{"compound": "an O vacancy in a stack of amorphous Al2O3 between Ru(0001) electrodes", "system": "3.5 Å from the electrode's outer plane at interface 1, in the amorphous Al2O3, at a site bonded to 3 Al, 10.5×10¹³ per cm²", "method": "LAK", "remark": "one site in one model; includes a wider rearrangement of the stack; far spins add noise; not checked against measurements", "defect formation energy for electrons exchanged with the electrode Fermi level, with respect to O2 molecules [eV]": 5.45, "ΔE(O at this site → O interstitial inside the metal electrode), negative if downhill [eV]": 6.47, "energy change on moving this site's O atom to the closer interface (negative if energetically favorable) [eV]": 2.47}
{"compound": "neutral Na atom interacting with a neutral Zn atom in vacuum", "system": "lowest electronic state found, relative to the separated-atom limit", "method": "scalar-relativistic LDA", "remark": "not checked against measurements", "interaction energy ΔE_int at 1 Å [eV]": 52.41, "interaction energy ΔE_int at 1.1 Å [eV]": 33.09, "interaction energy ΔE_int at 1.2 Å [eV]": 21.63, "interaction energy ΔE_int at 1.3 Å [eV]": 14.66, "interaction energy ΔE_int at 1.4 Å [eV]": 10.28, "interaction energy ΔE_int at 1.5 Å [eV]": 7.328}
{"compound": "Cu at the Σ3 (110) twist grain boundary in bcc Mo", "system": "one solute atom per 0.84 nm²", "method": "DFT (PBEsol)", "remark": "only its sign in r2SCAN was checked against measurements", "Rice-Wang strengthening energy per solute atom (positive = strengthening, negative = embrittling), solute in its most stable site on either fracture surface [eV]": -0.57}
{"compound": "theta-Al2O3", "system": "oxygen–aluminum divacancy, charge -2, spin 1/2, on the Al site with 4 O at a mean 1.77 Å and the O site with 3 Al at a mean 1.83 Å, about Cs symmetry, nucleus: Al with 4 O at 1.75 to 1.81 Å, 3.29 Å from the atom with the most spin", "method": "r2SCAN on HSE06 geometries", "²⁷Al quadrupolar coupling constant [MHz]": 5.99, "site spin magnetisation (Voronoi-cell integration) [electrons]": 0.009}
{"compound": "silicon dangling bond back-bonded to three oxygen atoms near the interface of SiO2 with Si0.75Ge0.25(001) coherently strained to Si", "system": "3.6 Å into the amorphous SiO2 from interface 2, total charge 0, reaction: Si-H + HF → Si-F + H2", "method": "r2SCAN + harmonic transition-state theory", "remark": "one path at one site in one model; the products have a lower arrangement; only H's modes are counted; no tunnelling; not checked against measurements", "KIE (k_H/k_D) of the reverse reaction at 125 °C": 1.6, "KIE (k_H/k_D) of the reverse reaction at 400 °C": 1.8}
{"compound": "interstitial F at the Σ11 (113)[1-10] symmetric tilt grain boundary in L12 Al3Sc", "system": "preferred interstitial site, areal solute density 1/1.11 nm⁻²", "method": "DFT (r2SCAN)", "remark": "not checked against measurements", "E_seg relative to a bulk Al3Sc interstitial site (negative = bound) [eV]": -1.33}
{"compound": "m-HfO2", "system": "complex formed by the O vacancy and a substitutional F impurity at the O site, in the energetically most favorable arrangement on its migration route", "method": "DFT (r2SCAN)", "remark": "a rival form or path lies close; not checked against measurements", "lowest of the three principal elastic dipole components, charge +1, Fermi level pinned to the VBM (positive = lattice dilation) [eV]": -4.5, "intermediate principal value of the elastic dipole tensor (positive = expansive) for charge state +1, Fermi level at the VBM [eV]": -1.5, "P_max(q = +1, E_F = E_VBM), largest eigenvalue of the elastic dipole tensor (positive = expansion) [eV]": 1.0}
{"compound": "neutral Na atom interacting with a neutral Ti atom in vacuum", "system": "lowest electronic state found, relative to the separated-atom limit", "method": "scalar-relativistic MP2", "remark": "not checked against measurements", "interaction energy ΔE_int at 0.125 Å [eV]": 11901.0, "interaction energy ΔE_int at 0.15 Å [eV]": 8657.1, "interaction energy ΔE_int at 0.2 Å [eV]": 4963.4, "interaction energy ΔE_int at 0.25 Å [eV]": 3102.0, "interaction energy ΔE_int at 0.3 Å [eV]": 2089.1, "interaction energy ΔE_int at 0.35 Å [eV]": 1489.3}
{"compound": "dissociation step *Ti(NH3)I3 → *TiI3 + *NH3 on the (100) facet of TiN terminated by both N and Ti", "method": "r2SCAN+rVV10//rev-vdW-DF2", "remark": "the same calculation in rev-vdW-DF2 missed its lab check; the saddle has no imaginary mode on a rigid slab", "forward activation barrier from the adsorbed reactant [eV]": 0.46}
{"compound": "AlSb", "space_group": "F-43m", "system": "Ni on Al's site", "method": "hybrid DFT (HSE06)", "remark": "may be too deep; this method missed its lab check on levels", "zero-phonon line for hole capture in charge state -2 [eV]": 1.20}
{"compound": "gas-phase electron-impact dissociative ionization Sc(OH)3 + e⁻ → OH⁺ + Sc(OH)2 + 2e⁻", "method": "r2SCAN-D4//ωB97X-D3(BJ)", "remark": "not checked against measurements", "E_th (thermochemical, 0 K) [eV]": 18.32}
{"compound": "amorphous SiO2 with 4.1 OH/nm²", "system": "bis(cyclopentadienyl)cobalt adsorbed on a full inhibitor layer of (dimethylamino)trimethylsilane (bound by SiMe3(NMe2) + H* → SiC3H9* + C2H7N; 2.8 per nm²), supercell area 1.45 nm², p_gas = 10 Pa", "method": "transition-state theory on r2SCAN+rVV10", "remark": "not checked against measurements; one patch of a glass that a learned potential made; the slab has a lower form; with estimated vibrations", "log10 of the equilibrium fractional coverage by the intact molecule at 250 °C, ignoring reactions": -8.0}
{"compound": "TaN (31-42) twin boundary (WC type)", "method": "PBEsol + Landauer transport", "remark": "the same calculation in r2SCAN missed its lab check on pure metals' clean boundaries; a lower structure may exist; sensitive to the cell, as the crystal has few channels", "resistance-area product [fΩ m²]": 58.5, "average electron reflection coefficient [%]": 71.7, "Landauer conductance per unit cross-sectional area [×10¹⁵ S/m²]": 0.01226}
{"compound": "formation of the O2CH⁻ fragment ion from gas-phase In(O2CH)2⁻ by neutral loss of In(O2CH)", "method": "ωB97M-V//ωB97X-D3(BJ)", "remark": "not checked against measurements", "dissociation energy D_0 [eV]": 1.59}
{"compound": "Li-rich antiphase boundary on (1 0 0) with displacement vector 1/2[1 -1 0] in L12 Al3Li", "method": "DFT (PBEsol)", "remark": "not checked against measurements", "APBE at the chemical potential of elemental Al [J/m^2]": 0.152}
{"compound": "silicon-rich hydrogenated amorphous silicon nitride (SiN:H) with 13% H (modelled as Si52N56H16)", "system": "reaction Si-N + H2 → Si-H + H-N of one molecule with one Si-N bond, at one 1.75 Å bond picked as typical, with the attacked Si bonded to 4 N, and the leaving N to 3 Si at angles of 125° and 127° to the bond, in the product", "method": "r2SCAN+rVV10", "remark": "the glass is a bond-switching model", "QTAIM charge of the attacked Si center [e]": 3.00, "atoms-in-molecules (AIM) net charge of the leaving nitrogen [e]": -1.97, "Bader charge on the attacking H atom of the molecule [e]": -0.69, "Bader effective charge of the H atom that undergoes transfer [e]": 0.44}
{"compound": "aqueous cleavage of the Si-O bond of Si(CH3)2(CH2OC(O)(C(CH3)(=CH2)))-OCH3 by OH⁻", "system": "with 3 extra explicit water molecules and 1 M etchant, via an associative route", "method": "ωB97M-V/SMD//B3LYP-D4", "remark": "this method missed its lab check", "G(reactant complex) − G(separated reactants) at 25 °C [kJ mol⁻¹]": 26.0, "ΔG‡(TS1) vs. separated reactants (Si–O formation, 25 °C) [kJ mol⁻¹]": 51.5, "ΔG(INT) vs. separated reactants (adduct, 25 °C) [kJ mol⁻¹]": 38.7, "ΔG‡(TS2) with respect to the separated reactants for Si–O bond scission at 25 °C [kJ mol⁻¹]": 45.6, "ΔG(separated reactants → product complex) at 25 °C [kJ mol⁻¹]": -0.8}
{"compound": "amorphous indium gallium zinc oxide with an atomic ratio of In:Ga:Zn = 1:1:4", "system": "O atom (neighbours Zn at 1.88 Å (which has 3 O), Zn at 2.11 Å (4 O), In at 2.15 Å (6 O), In at 2.21 Å (6 O); 2.75 Å from the defect) at an O vacancy holding one H (charge +1; as H on metal; the missing O was bonded to 1 Ga and 2 Zn; nearest metals Zn at 1.9 Å, Ga at 1.9 Å, Zn at 2.3 Å, Zn at 3.5 Å and In at 3.6 Å)", "method": "DFT (r2SCAN)", "remark": "such values missed their lab check; a learned potential made the glass", "C_Q (e²qQ/h) of ¹⁷O [MHz]": -1.82, "EFG tensor asymmetry": 0.79}
{"compound": "splitting of CH2NH* into co-products CH2* and NH* on the (111) face of copper", "method": "RPBE//rev-vdW-DF2", "forward activation barrier from the adsorbed reactant [eV]": 1.90, "E_a,app (from the gas-phase reactant) [eV]": 1.72}
{"compound": "wurtzite Al0.75Sc0.25N with O on 6.25% of the anion sites and compensating vacancies on 2.08% of the cation sites", "system": "(0001) film at -1% biaxial strain, one quasi-random Al35Sc12N45O3 cell, single domain", "method": "DFT (PBEsol)", "remark": "not checked against measurements", "33 component of the piezoelectric stress tensor e [C/m²]": 1.89, "31 component of the piezoelectric stress tensor e [C/m²]": -0.72, "15 component of the piezoelectric stress tensor e [C/m²]": -0.34, "piezoelectric modulus e31,f of a laterally clamped film [C/m²]": -1.63}
{"compound": "gas-phase dissociative electron attachment e⁻ + Ir(acac)(CO) → Ir(acac)⁻ + CO", "system": "acac: acetylacetonato", "method": "PBE0-D3(BJ)//ωB97X-D3(BJ)", "remark": "not checked against measurements; a ground state's spin is unsure", "E_th (thermochemical, 0 K) [eV]": 2.59}
{"compound": "wurtzite AlN alloyed with Sc at 33.3% of the cation sites", "system": "(0001) film, ε_xx = ε_yy = +1%, single SQS cell (Al32Sc16N48), single ferroelectric domain", "method": "DFT (LDA)", "remark": "not checked against measurements", "stiffness tensor element c11 [GPa]": 305, "stiffness tensor element c12 [GPa]": 156, "stiffness tensor element c13 [GPa]": 141, "stiffness tensor element c33 [GPa]": 161, "stiffness tensor element c44 [GPa]": 111}
{"compound": "Mn at the coincidence interface of Ir(111) with Ti-terminated TiN(111)", "system": "one solute atom per 1.02 nm², matched at 16:13 surface cells, rotated by 13.9°, TiN strained by 0.8% and 0.8%", "method": "DFT (r2SCAN)", "remark": "this method missed its lab check; an idealized interface, with no sites tried inside the TiN; the conductor would break within itself first", "Rice-Wang ΔW_sep per solute, solute retained on the cleaved Ir surface (< 0 embrittling) [eV]": -0.26, "work of separation with solute minus that without, per area (solute on the Ir side of the fracture) [J/m^2]": -0.04}
{"compound": "3C-SiC (space group F-43m) with 1.56% of the C atoms replaced by Ge (7.6×10²⁰ cm⁻³)", "system": "regularly spaced neutral dopants, constrained to the pristine r2SCAN cell, no SO coupling", "method": "LAK on r2SCAN geometries", "remark": "not checked against measurements; the valence band edge is ill-defined", "calculated mean energy of the lowest impurity band in the gap (above the valence band edge) [eV]": 0.06, "calculated bottom of the lowest impurity band in the gap (above the valence band edge) [eV]": -0.16, "calculated top of the lowest impurity band in the gap (above the valence band edge) [eV]": 0.51, "filling of the lowest impurity band in the gap [%]": 100, "share on Ge of the lowest impurity band in the gap [%]": 25, "share on Ge's neighbors of the lowest impurity band in the gap [%]": 19}
{"compound": "bare Ir(111)", "system": "C atom (bonded to O and 2 C, and to Ir of the surface; C-O 1.40 Å, C-C 1.44 to 1.52 Å, C-surface Ir 2.12 Å) of intact adsorbed hexafluoroacetylacetone (enol), coverage 0.98 per nm²", "method": "RPBE ΔSCF on r2SCAN+rVV10 geometries", "remark": "its lab check passed, but had no case like this", "carbon 1s electron binding energy below the Fermi level after calibration against a single experimental peak [eV]": 285.98}
{"compound": "the gas-phase dissociative ionization e⁻ + Si2H3 → SiH2 + SiH⁺ + 2 e⁻", "system": "parent molecule: disilenyl radical", "method": "r2SCAN-D4//ωB97X-D3(BJ)", "remark": "not checked against measurements", "E_th (thermochemical, 0 K) [eV]": 11.00}
{"compound": "gas-phase protolysis Al(CH3CH(CH3)O)(CH3)2 + HCl → Al(CH3)2Cl + CH3CH(CH3)OH", "method": "ωB97X-D3(BJ)", "r(Al–O) of the reacting bond in the first reactant [angstrom]": 1.70, "Mayer bond index for the Al-O bond that reacts in the first reactant": 1.14, "Hirshfeld atomic charge on aluminum in reactant 1 [e]": 0.61, "second reactant's reacting H–Cl bond length [angstrom]": 1.28, "H–Cl Mayer bond order in the second reactant (reacting bond)": 0.99}
{"compound": "glassy Si4O5N2", "system": "one H2O molecule, at rest in the lowest-energy site of one cell, centered 2.36 Å from the nearest atom of the pristine glass, shortest contact H–O 1.34 Å", "method": "r2SCAN+rVV10", "remark": "a learned potential made the glass; bonds of the glass change; for the intact gas, which may also react with the glass", "overall charge on the molecule by Bader partitioning [e]": -0.05, "maximum bond length in the molecule [angstrom]": 1.068, "largest shift in position of a host atom [angstrom]": 0.97, "glass-network distortion energy ΔE_dist [eV]": 1.93}
{"compound": "bare ZrN(100)", "system": "etch step HCl(g) → Cl (on 1 Zr) + H (on 1 N) (HCl splitting its H-Cl bond, starting over Zr and N), 1.36 nm² cell", "method": "r2SCAN+rVV10", "remark": "not checked against measurements", "reaction energy with the separated reactants as the zero of energy [eV]": -1.95}
{"compound": "clean GaN(000-1)-2×2 with Ga adatoms", "system": "neutral Mg atom on Ga's site, 1.05 nm² cell", "method": "r2SCAN+rVV10", "remark": "the polar slab has an unscreened field", "mean length of the Mg atom's bonds to the host (in an adatom's place) [Å]": 2.07, "mean Mg–host bond distance with Mg in the 2nd atomic layer [angstrom]": 2.14, "mean length of the Mg atom's bonds to the host (in the fourth atomic layer) [Å]": 2.04, "d_avg of the Mg–host bonds with Mg in atomic layer 6 [angstrom]": 2.04}
{"compound": "reaction Ru(CH3C(CH2)C(CH2)CH2)(CO)3* → Ru(CO)3* + CH3C(CH2)C(CH2)CH2* on Ru/Si-terminated CsCl-type RuSi(110)", "method": "optB88-vdW//rev-vdW-DF2", "remark": "the same calculation in rev-vdW-DF2 missed its lab check", "forward activation barrier from the adsorbed reactant [eV]": 0.66}
{"compound": "gas-phase reaction Sc(OiPr)3 + NH3 → Sc(NH2)(OiPr)2 + iPrOH", "method": "transition-state theory on CCSD(T)//PBE0-D3(BJ)", "remark": "not checked against measurements; the saddle lies below the separated products; the reactants first form a complex; the barrier from the reactants' complex may be much higher", "log10 of the pseudo-first-order rate constant in s⁻¹ at 100 Pa of co-reactant and 200 °C": -0.4, "log10 of the pseudo-first-order rate constant in s⁻¹ at 100 Pa of co-reactant and 300 °C": 1.2, "log10 of the pseudo-first-order rate constant in s⁻¹ at 100 Pa of co-reactant and 400 °C": 2.3}